Calculated properties

Within transition-state theory on r2SCAN+rVV10, tetrakis(dimethylamido)hafnium adsorbed on a full inhibitor layer of ethanethiol (bound by EtSH + OH* → C2H5S* + H2O; 3.3 per nm²), less one molecule per cell, on amorphous HfO2 with 6.7 OH per nm² (1.19 nm² cell, gas at 10 Pa) (remark: not checked against measurements; one patch of a glass that a learned potential made; with estimated vibrations) is found to have a lg θ_eq for molecular adsorption at 250 °C, with no reactions considered of -4.0.
the gas-phase dissociative ionization e⁻ + AlEt3 → AlEt2⁺ + C2H5 + 2 e⁻ was studied in PBE0-D3(BJ)//ωB97X-D3(BJ) (remark: not checked against measurements), where its 0 K thermochemical threshold energy equals 9.16 eV.
Within r2SCAN molecular dynamics, a lattice O atom given an initial recoil energy in silica (α-quartz structure, bonded to 2 Si, 180-atom cell at 0 K, kicked about 3° off the line of one of its bonds, away from that neighbour, 43° from pointing at a bonded neighbour, 109° from the c axis, on a line that passes 1.1 Å from the Si atom 1.2 Å ahead) is found to have a max. KE of any other atom (E_PKA = 11.9 eV) of 1.8 eV, a max. KE of any other atom (E_PKA = 14.3 eV) of 2.1 eV, a max. KE of any other atom (E_PKA = 17.2 eV) of 2.3 eV, a max. KE of any other atom (E_PKA = 18.8 eV) of 2.5 eV and a max. KE of any other atom (E_PKA = 20.6 eV) of 2.6 eV.
an isolated pair of neutral Cl and Tc atoms (lowest electronic state found, relative to the separate atoms) was studied in scalar-relativistic LDA (remark: not checked against measurements), where its energy relative to the separated atoms at R = 1.2 Å equals 40.30 eV, its energy relative to the separated atoms at R = 1.3 Å equals 24.19 eV, its energy relative to the separated atoms at R = 1.4 Å equals 13.95 eV, its energy relative to the separated atoms at R = 1.5 Å equals 7.164 eV, its energy relative to the separated atoms at R = 1.6 Å equals 2.379 eV and its energy relative to the separated atoms at R = 1.8 Å equals -2.641 eV.
RhCl(CO)2* → RhCl(CO)* + CO* on Rh(111) precovered with 9.9 Si atoms/nm² (1.01 nm² cell) was studied in harmonic transition-state theory on rev-vdW-DF2 (remark: this method missed its lab check on clean surfaces' barriers; may be too fast, as any rise to the separated fragments isn't counted), where its log10 of the reaction probability per gas-surface collision at 300 °C equals 0.0.
Within scalar-relativistic MP2, the He–Ti pair (neutral atoms, isolated) (lowest electronic state found, head-on collision, by centre-of-mass energy) (remark: not checked against measurements) is found to have a distance of closest approach at 1000 eV of 0.2101 angstrom and a distance of closest approach at 3000 eV of 0.1082 angstrom.
Within r2SCAN, a Ga atom (bonded to 4 O; 3.65 Å from the defect) at interstitial H (charge +1; as a hydroxyl; nearest metals Ga at 2.4 Å, Ga at 2.6 Å, In at 2.7 Å, Ga at 2.9 Å and Ga at 3.6 Å) in amorphous In-Ga-O with In:Ga = 1:5 (remark: not checked against measurements; a learned potential made the glass; without the cell's charged background, about 0.2 eV higher per unit of positive charge; with the core hole its sign may differ) is found to have an initial-state chemical shift of the Ga 1s binding energy from its mean in the defect-free film of 0.44 eV and an initial-state chemical shift of the Ga 1s XPS binding energy from the same atom's defect-free value of 0.09 eV.
A pair made of an O dopant on a C site and a missing Si atom (O_{C}–v_{Si}) in zinc-blende silicon carbide (3C polytype, charge 0, spin 1, about C3v symmetry, nucleus: O with 3 Si at 1.83 Å, part of the defect, 3.46 Å from the atom with the most spin) was studied in PBEsol on HSE06 geometries, where its a_iso(¹⁷O) equals 2.62 MHz, its anisotropic ¹⁷O hyperfine coupling constant b (A∥ = a + 2b) equals 0.06 MHz, its nuclear quadrupole coupling constant of ¹⁷O equals 6.78 MHz and its net spin within the atom's Voronoi cell equals 0.004 electrons.
Within r2SCAN with semicore states, a Ga atom (bonded to 5 O at 1.86 to 2.01 Å) in amorphous oxide with a metal composition of In:Ga:Zn = 1:2:1 (defect-free, quenched sample 3) (remark: such values missed their lab check; a learned potential made the glass) is found to have a ⁷¹Ga quadrupolar coupling constant C_Q of 8.5 MHz.
Within LAK on r2SCAN geometries, an In atom (neighbours O at 2.01, 2.03, 2.07 and 2.10 Å; nearest metal Ga at 3.30 Å; 4.75 Å from the defect) at an O vacancy holding one H (charge 0; as H on metal; the missing O was bonded to 2 In and 1 Ga; nearest metals Ga at 1.7 Å, In at 2.7 Å, Zn at 3.3 Å, Ga at 3.3 Å and In at 3.4 Å) in low-density a-InGaZnO4 model with ρ = 4.75 g·cm⁻³ (remark: not checked against measurements; a learned potential made the glass; the isotropic part lacks core polarization) is found to have an isotropic hyperfine constant A_iso of ¹¹⁵In of 49.9 MHz, a smallest-magnitude eigenvalue of the In-115 hyperfine matrix of 48.9 MHz, a principal ¹¹⁵In hyperfine coupling constant of intermediate magnitude of 49.7 MHz and an A_max(¹¹⁵In) (hyperfine principal value of largest magnitude) of 51.0 MHz.
Within rev-vdW-DF2, the CH2C(C)CH2O adsorbate on Ru(10-15) is found to have a q_ads (Bader) of -1.07 e, a change in work function due to adsorption of one adsorbate per 1.35 nm² of -0.18 eV and a highest harmonic wavenumber of the adsorbate of 3059 cm-1.
A Zn atom (bonded to 4 O at 1.87 to 2.26 Å; 2.3 Å from the defect's centre; 0.8 Å into the amorphous InGa3Zn2O8 from the interface) at a Ga vacancy with added 2 H (charge -1; 2.4 Å into the amorphous InGa3Zn2O8 from the interface) in a stack of amorphous Al2O3 on amorphous InGa3Zn2O8 was studied in HSE06 ΔSCF (remark: atoms' shifts narrowly missed their lab check; one small model of the interface; includes a wider rearrangement of the stack), where its Zn 2p chemical shift relative to the same atom in the absence of the defect equals -0.49 eV.
Within r2SCAN+rVV10 on r2SCAN geometries, an extra K atom in amorphous In2O3 (charge +1, Fermi level at mid-gap, mean over cells' lowest sites) (remark: not checked against measurements; a learned potential made the glass) is found to have an incorporation energy with respect to bulk K of -1.88 eV and a solution energy relative to an isolated K atom of -2.80 eV.
An In atom (neighbours O at 2.02, 2.07, 2.08, 2.15 and 2.25 Å; nearest metal In at 3.12 Å) in amorphous oxide with a metal composition of In:Ga:Zn = 5:1:3 (defect-free, quenched sample 2) was studied in r2SCAN ΔSCF (remark: not checked against measurements; a learned potential made the glass), where its In 3d core-level binding energy shift relative to the In average in the defect-free film equals -0.21 eV.
Within rev-vdW-DF2//r2SCAN+rVV10, HCl adsorbed on Si(100)-(2×1), with one Cl on each dimer atom (coverage 0.85 per nm², intact) (remark: not checked against measurements) is found to have an E_ad (negative values indicate attraction to the surface) of -0.13 eV.
The reaction ethanedithiol → C2H5S2* + H* (by S-H scission; ethanedithiol = 1,2-ethanedithiol) on amorphous Al2O3 with 7.2 OH per nm² (1.11 nm² cell) was studied in r2SCAN+rVV10 (remark: one patch of a glass that a learned potential made; the slab has a lower form), where its H–O separation at the saddle point for the bond that forms equals 1.21 angstrom, its S–Al separation at the saddle point for the bond that forms equals 2.42 angstrom, its d_TS(S–H) of the bond cleaved in the reaction equals 1.68 angstrom and its lower bound on the imaginary frequency of the transition state equals 728 cm-1.
Within transition-state theory on RPBE//r2SCAN+rVV10, the etch step (*N)2SiF2 + H2O(g) → (*N)SiF2(OH) + *NH (H2O breaking the Si-N back bond; once the site has reacted with 1 HF) on amorphous Si3N4 with 4.3 F and 4.3 NH per nm² (at a site where one Si atom starts bonded to F at 1.58, F at 1.58, N at 1.73, N at 1.74 Å, 1.16 nm² cell) (remark: r2SCAN+rVV10 missed its lab check on barriers; its edge-sharing tetrahedra may be unusually reactive; one patch of a glass that a learned potential made; one site of one small amorphous model; the surface is metastable, as it has a lower form) is found to have a log10 of the rate per empty site in s⁻¹ for gas-phase reactant at 1 Torr crossing the barrier at 25 °C of -20.7, a log10 of the rate per empty site in s⁻¹ for gas-phase reactant at 1 Torr crossing the barrier at 250 °C of -11.0, a log10 of the rate per empty site in s⁻¹ for gas-phase reactant at 1 Torr crossing the barrier at 600 °C of -5.7 and a log10 of the kinetic constant in s⁻¹ for the adsorbed molecule passing over the barrier at 25 °C of -12.8.
the gas-phase reaction C6H5NH2 + cyclo[OSiH2OSiH2] → C6H5NHSiH2OSiH2OH (second reactant: a molecular model of a siloxane ring of two Si; surface modeled: silica) was studied in transition-state theory with Eckart tunneling on PBE0-D3(BJ)//ωB97X-D3(BJ) (remark: not checked against measurements), where its log10 of the high-pressure-limit rate constant (cm³ molecule⁻¹ s⁻¹) at 100 °C equals -20.6, its log10 of the high-pressure-limit rate constant (cm³ molecule⁻¹ s⁻¹) at 200 °C equals -19.4, its log10 of the high-pressure-limit rate constant (cm³ molecule⁻¹ s⁻¹) at 300 °C equals -18.7 and its log10 of the high-pressure-limit rate constant (cm³ molecule⁻¹ s⁻¹) at 400 °C equals -18.1.
Within r2SCAN+rVV10, the reaction Mo(C6H6)2 → C12H11Mo* + H* (by C-H scission) at a full inhibitor layer of bis(dimethylamino)dimethylsilane (bound by SiMe2(NMe2)2 → SiC6H17N2* + ½ H2; 2.0 per nm²), less one molecule per cell, on clean molybdenum (110) surface (1.54 nm² cell) (remark: an unconfirmed saddle; its electronic state is in doubt; the inhibitors move aside, over an unknown barrier) is found to have a reacting C-H distance at the transition state of 1.47 angstrom, a reacting H-Mo distance at the transition state of 1.81 angstrom and a reacting C-Mo distance at the transition state of 2.26 angstrom.
F trapped at a vacancy of Ru in RuSi in Pm-3m (F next to 3 Si and 1 Ru, including the vacancy's formation, F taken from HF with release of H2, removed Ru referred to the pure element) was studied in r2SCAN+rVV10 on rescaled r2SCAN geometries (remark: not checked against measurements), where its dissolution energy neglecting zero-point vibrations equals 4.41 eV and its solution energy including r2SCAN zero-point energy equals 4.34 eV.
the CH3N(CH3)CHCH2 adsorbate on the Al/Ni-terminated NiAl(110) facet was studied in rev-vdW-DF2, where its closest C(ads)–Ni(surf) contact equals 2.08 angstrom, its closest N(ads)–Al(surf) contact equals 2.14 angstrom, its adsorbate C–C bond length equals 1.42 angstrom and its maximum C-N bond length within the adsorbate equals 1.48 angstrom.
wurtzite AlN co-doped with Mg (16.7% of cation sites) and V (8.33% of cation sites) (stress-free, one quasi-random Al36Mg8V4N48 cell, lowest unconstrained path found for polarization reversal in 48 formula units) was studied in r2SCAN+rVV10 (remark: not checked against measurements), where its ferroelectric switching barrier equals 82.2 meV per formula unit.
Within r2SCAN + T-matrix and Boltzmann transport, a vanadium dopant on a Zn site in wurtzite zinc oxide in P63mc (charge +3, no free-carrier scattering, 1e20 defects/cm³) (remark: this method missed its lab check on dopants that give free carriers) is found to have an average phonon-defect scattering rate at 1.5 THz due to the mass difference only of 0.045 ns⁻¹, an average phonon-defect scattering rate at 2 THz due to the mass difference only of 0.16 ns⁻¹, an average phonon-defect scattering rate at 3 THz due to the mass difference only of 2.1 ns⁻¹ and an average phonon-defect scattering rate at 4 THz due to the mass difference only of 4.2 ns⁻¹.
Within PBEsol, a pair made of a substitutional Si dopant and H at an interstitial site (Si_{Ge}–H_{i}) in alpha-germanium (at the measured lattice, charge +1, C3v symmetry) is found to have a bond length r(H–Si) at the defect centre (64-site cell, one-point Brillouin-zone sampling) of 1.585 angstrom.